DFT results

compound	system	functional	remark	intensity-weighted mean harmonic frequency [cm⁻¹]	harmonic frequency ω of the deuterated analog (D for H) [cm⁻¹]
OH-terminated Si(111) (one OH per surface Si atom)	band of the torsion of OH bonded to Si (mixed with the motion of the slab's own bonds; 6 modes per cell), 1.2 nm² cell	r2SCAN+rVV10	an idealized termination	315	253